Calculated properties

crystal & symmetry & system & functional & remark & surface energy [J/m²] \\
\hline
ZrAuGa(110) surface & Pnma, No. 62 & 6.9 Å film & r2SCAN+D3(BJ) & - & 2.1 \\
LuCo2Ge2 & I4/mmm & (100) surface, 5.8 Å film & vdW-DF-cx & doubtful: it includes the strain energy of another functional's geometry & 2.2 \\
CrCu8 & I4/mmm & (110) surface, 10.8 Å film & r2SCAN+rVV10 & - & 2.0 \\
Mg$_{3}$Pd$_{2}$In(110) surface & P4/mmm, No. 123 & 4.4 Å film & r2SCAN+SOC & - & 1.0 \\
K$_{2}$NaBi(10$\bar{1}$0) surface & P6$_{3}$/mmc, No. 194 & 4.9 Å film & r2SCAN+SOC & doubtful: it includes the strain energy of another functional's geometry & 0.3 \\
Fe$_{3}$Pt(10$\bar{1}$0) surface & P6$_{3}$/mmc, No. 194 & 11.2 Å film & PBEsol & - & 2.3 \\
SrGaAlSe4 & P4/nbm & (101) surface, 12.0 Å film & LDA & doubtful: it includes the strain energy of another functional's geometry & 0.7 \\
Mo$_{2}$RuNi(100) surface & I4/mmm, No. 139 & 5.7 Å film & rMS-RPBEl & doubtful: it includes the strain energy of another functional's geometry & 3.1 \\
Au$_{8}$Ga$_{2}$Sb(110) surface & C2/m, No. 12 & 3.7 Å film & PBEsol & - & 0.9 \\
MnAu$_{2}$Zn(110) surface & Fm$\bar{3}$m, No. 225 & 8.9 Å film & MACE-MPA-0 (machine-learned potential) & - & 0.8 \\
ZrIr(001) surface & Cmcm, No. 63 & 4.3 Å film & HSE06 & doubtful: it includes the strain energy of another functional's geometry & 2.0 \\
Zr$_{2}$ZnIn(110) surface & P4/mmm, No. 123 & 4.3 Å film & PET-MAD-S 1.6 (machine-learned potential) & - & 1.6 \\
Y$_{3}$Sb$_{2}$S(11$\bar{2}$0) surface & P$\bar{3}$m1, No. 164 & 12.5 Å film & r2SCAN & - & 1.0 \\
Sr$_{4}$Au$_{2}$N(001) surface & I4/mmm, No. 139 & 15.7 Å film & HSE06 & doubtful: it includes the strain energy of another functional's geometry & 0.4 \\
Cs3F2Cl & P-3m1 & (10-10) surface, 7.6 Å film & PBEsol & - & 0.3 \\
Hf$_{4}$RhPd(100) surface & Cmmm, No. 65 & 9.2 Å film & HISS & doubtful: it includes the strain energy of another functional's geometry & 1.9 \\
MgRhSb(110) surface & F$\bar{4}$3m, No. 216 & 6.6 Å film & PBEsol & - & 1.1 \\
NbMo(110) surface & Fd$\bar{3}$m, No. 227 & 9.0 Å film & PBEsol & - & 2.8 \\
Fe$_{2}$Pt$_{2}$Ni$_{3}$(001) surface & I4/mmm, No. 139 & 12.4 Å film & PET-OMat-S (machine-learned potential) & - & 2.5 \\
VGe2 & I4/mmm & (100) surface, 9.7 Å film & WC & doubtful: it includes the strain energy of another functional's geometry & 2.0 \\
CrCo2 & Cmcm & (010) surface, 6.4 Å film & MACE-MPA-0 (machine-learned potential) & - & 2.6 \\
Cu$_{2}$I$_{3}$(010) surface & Cc, No. 9 & 18.4 Å film & HSE06 & doubtful: it includes the strain energy of another functional's geometry & 0.1 \\
CuIn(100) surface & I4/m, No. 87 & 4.7 Å film & r2SCAN & - & 0.9 \\
Hf$_{3}$Zr$_{3}$AuSb$_{2}$(10$\bar{1}$0) surface & P$\bar{6}$2m, No. 189 & 13.3 Å film & r2SCAN+SOC & doubtful: it includes the strain energy of another functional's geometry & 1.8 \\